First-principles data

| formula | symmetry | functional | result | experimental value |
|---|---|---|---|---|
| BaMg₂P₂O₈ | R3̄ | r2SCAN meta-GGA | ρ 3.97 g/cm3; energy above the lowest-energy combination of other phases -12 meV atom⁻¹; energy of cohesion 5.66 eV/atom | - |
| Nb₃Ti₂S₂ | I4/mmm | r2SCAN meta-GGA | ρ 6.03 g/cm3; energy above the lowest-energy combination of other phases 66 meV atom⁻¹; energy of cohesion 5.82 eV/atom; density of states at the Fermi energy 0.62 per eV per atom | - |
| cotunnite-type CaCl2 | Pnma | r²SCAN+rVV10 | ρ 2.72 g/cm3; energy above the lowest-energy combination of other phases 33 meV atom⁻¹; energy of cohesion 4.39 eV/atom | CaCl2 (Pnnm): density = 2.15 g/cm³ (given as specific gravity), cohesive energy = 296.2 kcal/mol (298 K) |
| MnCoS₂ | R3m | r²SCAN+rVV10 | ρ 3.85 g/cm3; energy of cohesion 4.43 eV/atom | - |
| orthorhombic Ca₂Si | Pnma | LAK | ρ 2.19 g/cm3; energy above the lowest-energy combination of other phases 19 meV atom⁻¹ | density = 2.17 g/cm³ (PbCl2 type) |
| IrSiP | Pmn21 | r2SCAN meta-GGA | ρ 9.17 g/cm3; energy of cohesion 5.69 eV/atom | - |
| Cu₂LiCsSe₃ | P4₂/mmc | r2SCAN meta-GGA | ρ 5.09 g/cm3; energy of cohesion 3.25 eV/atom; density of states at the Fermi energy 0.656 per eV per atom | - |
| CoSb₃ skutterudite | - | r2SCAN meta-GGA | ρ 7.59 g/cm3; energy above the lowest-energy combination of other phases -74 meV atom⁻¹; energy of cohesion 3.23 eV/atom | density = 7.63 g/cm³ (skutterudite, single crystal, X-ray density from cell constant, single-crystal X-ray diffraction) |